DFT results

[ωB97M-V//ωB97X-D3(BJ)] gas-phase dissociation GeEt3Cl → GeEt3 + Cl (remark: not checked against measurements): dissociation energy at 0 K = 4.55 eV
[CCSD(T)//ωB97X-D3(BJ)] dissociation of RuCl2Br into RuClBr and Cl in the gas phase (remark: not checked against measurements): dissociation energy at 0 K = 2.44 eV
[PBE0-D3(BJ)//ωB97X-D3(BJ)] gas-phase dissociation As(OMe)3 → As(OMe)2 + OCH3 (remark: not checked against measurements): dissociation energy at 0 K = 3.11 eV
[B2GP-PLYP-D3(BJ)//ωB97X-D3(BJ)] dissociation of CH2SH into H2CS and H in the gas phase, parent molecule: sulfanylmethyl radical (remark: not checked against measurements): dissociation energy at 0 K = 1.82 eV
[CCSD(T)//ωB97X-D3(BJ)] dissociation of GaCl3(C2H4) into GaCl2(C2H4) and Cl in the gas phase (remark: not checked against measurements): dissociation energy at 0 K = 4.15 eV
[ωB97M-V//ωB97X-D3(BJ)] gas-phase dissociation SiEtCl → SiEt + Cl (remark: not checked against measurements): dissociation energy at 0 K = 4.64 eV
[B2GP-PLYP-D3(BJ)//ωB97X-D3(BJ)] gas-phase dissociation BCl2(OtBu) → BCl2 + OtBu (remark: not checked against measurements): dissociation energy at 0 K = 5.84 eV
[PBE0-D3(BJ)//ωB97X-D3(BJ)] gas-phase dissociation SiF3(StBu) → SiF2(StBu) + F (remark: not checked against measurements): dissociation energy at 0 K = 6.58 eV
[PBE0-D3(BJ)//ωB97X-D3(BJ)] the gas-phase dissociation SiHBrI → SiHBr + I (remark: not checked against measurements): dissociation energy at 0 K = 2.14 eV
[B2GP-PLYP-D3(BJ)//ωB97X-D3(BJ)] gas-phase dissociation Au(CNMe) → Au + CNMe, CNMe: methyl isocyanide (remark: not checked against measurements): dissociation energy at 0 K = 1.02 eV
[ωB97M-V//ωB97X-D3(BJ)] bond scission in a free Ru(CO)(NH3) molecule to form Ru(CO) and NH3 (remark: not checked against measurements): dissociation energy at 0 K = 1.16 eV
[B2GP-PLYP-D3(BJ)//ωB97X-D3(BJ)] the gas-phase dissociation AlMe2(OSiH3) → AlMe(OSiH3) + CH3 (remark: not checked against measurements): dissociation energy at 0 K = 3.44 eV
[CCSD(T)//ωB97X-D3(BJ)] gas-phase dissociation TeEt2 → TeEt + C2H5 (remark: not checked against measurements): dissociation energy at 0 K = 2.15 eV
[PBE0-D3(BJ)//ωB97X-D3(BJ)] the gas-phase dissociation Bi(OMe)3 → Bi(OMe)2 + OCH3 (remark: not checked against measurements): dissociation energy at 0 K = 2.61 eV
[B2GP-PLYP-D3(BJ)//ωB97X-D3(BJ)] gas-phase dissociation CuH(hfac) → Cu(hfac) + H, hfac: hexafluoroacetylacetonato (remark: not checked against measurements; the double hybrid and the other functionals disagree): dissociation energy at 0 K = 1.04 eV
[CCSD(T)//ωB97X-D3(BJ)] gas-phase dissociation InH(OEt) → InH + OEt (remark: not checked against measurements; a structure keeps a stray imaginary mode): dissociation energy at 0 K = 1.83 eV
[CCSD(T)//ωB97X-D3(BJ)] dissociation of PFCl into PF and Cl in the gas phase (remark: not checked against measurements): dissociation energy at 0 K = 3.41 eV
[ωB97M-V//ωB97X-D3(BJ)] the gas-phase dissociation SiF2I2 → SiFI2 + F (remark: not checked against measurements): dissociation energy at 0 K = 6.47 eV
[ωB97M-V//ωB97X-D3(BJ)] gas-phase dissociation SiF4(thf) → SiF4 + THF, thf: tetrahydrofuran (remark: not checked against measurements): dissociation energy at 0 K = 0.28 eV
[r²SCAN-D4//ωB97X-D3(BJ)] gas-phase dissociation Rh(MeCp)(cod) → Rh(MeCp) + cod, cod: 1,5-cyclooctadiene (remark: not checked against measurements): dissociation energy at 0 K = 3.97 eV
[B2GP-PLYP-D3(BJ)//ωB97X-D3(BJ)] gas-phase dissociation Si(OMe)2(OiPr) → Si(OMe)2 + OiPr (remark: not checked against measurements): dissociation energy at 0 K = 2.95 eV
[B2GP-PLYP-D3(BJ)//ωB97X-D3(BJ)] gas-phase dissociation PH2Ph → PH2 + Ph (remark: not checked against measurements): dissociation energy at 0 K = 3.50 eV
[PBE0-D3(BJ)//ωB97X-D3(BJ)] gas-phase dissociation Ge(allyl)Me3 → GeMe3 + allyl (remark: not checked against measurements): dissociation energy at 0 K = 2.66 eV
[PBE0-D3(BJ)//ωB97X-D3(BJ)] the gas-phase dissociation MoO2(OiPr) → MoO2 + OiPr (remark: not checked against measurements): dissociation energy at 0 K = 4.43 eV